CoNi3Nb2 in R-3m, external pressure of 7.5 GPa by PBEsol -> lattice constant a 4.667 Å, lattice constant c 11.55 Å, density 9.626 g/cm³, mean distance to the nearest neighbour 2.470 Å, shortest distance from Co to its first shell of neighbours 2.349 Å, longest distance from Co to its first shell of neighbours 2.349 Å
Hg2PdRb2Cl8 in C2/m by r2SCAN+D3(BJ)-ATM -> formation energy -1.31 eV per atom
SnLiRbCl6 in P312 by r2SCAN -> calculated smallest direct gap 3.613 eV
Fe2YSi2 in I4/mmm by PBEsol -> elastic constant C33 228.3 GPa, elastic constant C44 94.53 GPa, Poisson's ratio (Hill average) 0.263, longitudinal speed of sound in a polycrystal 6.775 km/s, transverse speed of sound in a polycrystal 3.842 km/s, elastic Debye temperature 521.7 K
In2CaO4 in Fd-3m by MS0 (remark: doubtful) -> hole mass (harmonic mean over directions) 1.805 m_e
Ag2Ga2S3Te in C2, +3% biaxial strain in the (001) plane by GLLB-SC -> calculated smallest direct gap 1.612 eV
BaSb in P-6m2 by r2SCAN -> calculated smallest direct gap 1.060 eV
Pd3Rh in I4/mmm by LDA+SOC -> density of states within about 0.2 eV of the Fermi level 1.972 states/eV per atom, largest spin moment on one atom 0.499 μB, largest orbital moment on one atom, in size 0.031 μB
ScPSe3 in P21/m by PBEsol -> mean electron effective mass 0.11 electron masses
GaCu3S4 in I-42m by MS-B86bl -> density of states within about 0.2 eV of the Fermi level 0.680 states/eV per atom
CsBrF2 in Pnnm by HSE06 -> calculated band gap 5.19 eV
Al2BiSbO8 in Cmmm, on the lattice of Sc2BiSbO8 by HSE06 -> calculated smallest direct gap 0.871 eV
BaPbF2Br2 in P4mm by r2SCAN -> formation energy -2.71 eV per atom
ZrTl2Cl4IBr in Cm, under biaxial strain of +1.5% in the (001) plane by r2SCAN -> volume 32.7 Å³ per atom
RhBaSi3 in Fmm2 by MACE-MPA-0 (machine-learned potential) -> volume 19.8 Å³ per atom
CuLi2KO2 in I4/mmm by RPA@r2SCAN -> formation energy -1.44 eV per atom